Simulation summary

Task: estimate the EAM (force field) result for tetragonal TaW₄Mo₅ (P4/mmm).
Answer: K0 280 GPa

Task: estimate the r²SCAN result for V substituting for Pd in PdAl (P213) (6.25% V).
Answer: N(E) within ~0.4 eV of EF 0.265 states/eV per atom, near-EF spin polarization 15.04 %, total spin magnetic moment of the cell 3.001 Bohr magnetons and highest spin moment of any atom 2.377 Bohr magnetons

Q: What does PBEsol give for the point defect F_O (site 2 of 3) in orthorhombic Na₃NpO₄ (Fmmm) (1/16 substitution)?
A: The total spin magnetic moment of the cell is 9 Bohr magnetons and the highest spin moment of any atom is 1.913 Bohr magnetons.

Q: What does r²SCAN give for In substituting for Ge (4-fold site) in titanite-type CaGe2O5 (C2/c) (1 in 8)?
A: The a-axis length is 6.637 Å, the lattice parameter b is 8.905 Å, the c is 7.037 Å, the average distance from the dopant site to its 4 nearest neighbors is 2.005 Å and the change in cell volume per atom is 3.737 %.